Computed values

We ran MS0 on N substituting for O (site 2 of 4) in TeSO4 (space group Cc) (1 in 16) and found that its net spin magnetization integrated over the cell is 1 Bohr magnetons and its highest spin magnetic moment among all atomic sites is 0.200 Bohr magnetons.

When P-site Sn (site 3 of 5) in Al4In4P7As (space group P2, no. 3) (substituted fraction x = 1/14) is calculated with DFT-r2SCAN (remark: doubtful), the net spin magnetization integrated over the cell is 0.332 Bohr magnetons and the highest spin magnetic moment among all atomic sites is 0.087 Bohr magnetons.

When a neutral Cs vacancy in CrInCs2I6 (space group Fm-3m, no. 225) (40 atoms per supercell) is calculated with DFT (LDA) (remark: not the ground state; doubtful: the moment doesn't fit the electron count, so bands are partly filled on this k-mesh), the net spin magnetization integrated over the cell is 12.72 Bohr magnetons and the highest spin magnetic moment among all atomic sites is 3.408 Bohr magnetons.

We ran LC-ωPBE on Mg-site Na in MgCN2 (space group R-3m, no. 166) (substituted fraction x = 1/16) (remark: doubtful) and found that its net spin magnetization integrated over the cell is 1 Bohr magnetons.

We ran DFT-r2SCAN on Cd-site Cu in wurtzite CdSe (substituted fraction x = 1/18) and found that its net spin magnetization integrated over the cell is 0.920 Bohr magnetons and its highest spin magnetic moment among all atomic sites is 0.291 Bohr magnetons.

When In-site Pb in a sheet of GaInTe2 (substituted fraction x = 1/9) is calculated with DFT-PBEsol (remark: doubtful: the moment doesn't fit the electron count, so bands are partly filled on this k-mesh), the net spin magnetization integrated over the cell is 0.500 Bohr magnetons and the highest spin magnetic moment among all atomic sites is 0.071 Bohr magnetons.

We ran DFT-PBEsol on O-site As (next to 5 Li and 1 Nb) in cation-ordered rock-salt NbLi3O4 (substituted fraction x = 1/16) and found that its net spin magnetization integrated over the cell is 1 Bohr magnetons and its highest spin magnetic moment among all atomic sites is 0.398 Bohr magnetons.

We ran optPBE-vdW on Mg-site Ag in Bi2CdMgLi2 (space group P-4m2, no. 115) (substituted fraction x = 1/4) (remark: doubtful) and found that its net spin magnetization integrated over the cell is 0.142 Bohr magnetons and its highest spin magnetic moment among all atomic sites is 0.012 Bohr magnetons.

When Fe substituting for Ge in GeS2 (space group I-42d) (1 in 16) is calculated with DFT-PBEsol, the net spin magnetization integrated over the cell is 4 Bohr magnetons and the highest spin magnetic moment among all atomic sites is 2.678 Bohr magnetons.

When Se-site I in CrRbSe2 (space group P-3m1, no. 164) (substituted fraction x = 1/18) is calculated with DFT-r2SCAN, the net spin magnetization integrated over the cell is 28 Bohr magnetons and the highest spin magnetic moment among all atomic sites is 3.438 Bohr magnetons.

When F-site O (3-fold site) in orthorhombic perovskite MnKF3 (space group Pnma, no. 62) (4.17% O doping) is calculated with DFT-r2SCAN (remark: not the ground state), the net spin magnetization integrated over the cell is 39 Bohr magnetons and the highest spin magnetic moment among all atomic sites is 4.393 Bohr magnetons.

We ran DFT-r2SCAN on As-site Ge in AlAg2AsS4 (space group P1, no. 1) (substituted fraction x = 1/4) and found that its net spin magnetization integrated over the cell is 1 Bohr magnetons and its highest spin magnetic moment among all atomic sites is 0.183 Bohr magnetons.

When Au-site Zn in Au2Pd9Cr (space group P4/mmm, no. 123) (substituted fraction x = 1/4) is calculated with DFT-HSE06 (remark: not the ground state; doubtful), the net spin magnetization integrated over the cell is 9.933 Bohr magnetons.

We ran DFT-PBEsol on neutral B on the Fe site in calcite-type FeBO3 (40 atoms per supercell) and found that its net spin magnetization integrated over the cell is 5 Bohr magnetons and its highest spin magnetic moment among all atomic sites is 3.637 Bohr magnetons.

When V substituting for Mo in Sr2CaMoO6 (space group P21/c) (1 in 4) is calculated with DFT-r2SCAN, the net spin magnetization integrated over the cell is 1 Bohr magnetons and the highest spin magnetic moment among all atomic sites is 0.239 Bohr magnetons.

When Co substituting for Zr in BaZrO3 (space group I4/mcm) (1 in 6) is calculated with BEEF-vdW, the net spin magnetization integrated over the cell is 1.002 Bohr magnetons and the highest spin magnetic moment among all atomic sites is 0.736 Bohr magnetons.